Simulation summary

| Compound | Space group | System | Theory | Remark | Result |
|---|---|---|---|---|---|
| β-gallium oxide | - | As_O, charge 0, spin 1/2, on the O site with 3 Ga at a mean 1.91 Å, about Cs symmetry, nucleus: O with 4 Ga at 1.84 to 2.19 Å, 2.94 Å from the atom with the most spin | DD-PBE0 on HSE06 geometries | this charge is never the stable one | ¹⁷O isotropic hyperfine coupling constant -21.5 MHz; ¹⁷O anisotropic HFCC A_aniso (A∥ = A_iso + 2A_aniso) -4.45 MHz; ¹⁷O nuclear quadrupole coupling e²Qq/h -2.34 MHz; Voronoi atomic spin population ρ 0.027 electrons |
| α-quartz silica | - | H_i–Sn_Si complex, charge 0, spin 1/2, about C1 symmetry, nucleus: O with 2 Si at 1.62 Å, 2.97 Å from the atom with the most spin | DD-PBE0 on HSE06 geometries | - | ¹⁷O isotropic hyperfine coupling constant -57.3 MHz; ¹⁷O anisotropic HFCC A_aniso (A∥ = A_iso + 2A_aniso) -6.86 MHz; ¹⁷O nuclear quadrupole coupling e²Qq/h -5.56 MHz; Voronoi atomic spin population ρ 0.079 electrons |
| monoclinic hafnium oxide | P21/c | V_O–Sn_Hf complex, charge +1, spin 1/2, on the O site with 3 Hf at a mean 2.08 Å, about C1 symmetry, nucleus: O with 3 Hf at 2.06 to 2.09 Å, 3.54 Å from the atom with the most spin | DD-PBE0 on HSE06 geometries | this charge is never the stable one | ¹⁷O isotropic hyperfine coupling constant -7.29 MHz; ¹⁷O anisotropic HFCC A_aniso (A∥ = A_iso + 2A_aniso) -2.17 MHz; Voronoi atomic spin population ρ 0.029 electrons |
| sapphire (alumina) | - | V_O–V_O complex, charge +1, spin 1/2, about Ci symmetry, nucleus: O with 4 Al at 1.87 to 1.96 Å, 3.22 Å from the atom with the most spin, mean of 2 alike | r2SCAN on HSE06 geometries | in a test radical the isotropic part was over 25% off the all-electron value | ¹⁷O isotropic hyperfine coupling constant -16.8 MHz; ¹⁷O anisotropic HFCC A_aniso (A∥ = A_iso + 2A_aniso) -3.21 MHz |
| InGaZnO4 (IGZO) | P2/m | F_i–Al_Ga complex, Ga and Zn ordered in rows, charge +2, spin 3/2, about C1 symmetry, nucleus: O with 1 Ga at 1.84 Å and 1 Al at 1.96 Å, 3.74 Å from the atom with the most spin | r2SCAN on HSE06 geometries | in a test radical the isotropic part was over 25% off the all-electron value | ¹⁷O isotropic hyperfine coupling constant -26.2 MHz; ¹⁷O anisotropic HFCC A_aniso (A∥ = A_iso + 2A_aniso) -29.6 MHz |
| anatase (titanium dioxide) | - | Cu_Ti, charge -2, spin 1/2, about C2v symmetry, nucleus: O with 2 Ti at 1.83 to 1.84 Å and 1 Cu at 2.24 Å, 2.24 Å from the atom with the most spin | PBEsol on HSE06 geometries | - | ¹⁷O isotropic hyperfine coupling constant -5.52 MHz; ¹⁷O anisotropic HFCC A_aniso (A∥ = A_iso + 2A_aniso) -4.01 MHz; ¹⁷O nuclear quadrupole coupling e²Qq/h 0.80 MHz; Voronoi atomic spin population ρ 0.020 electrons |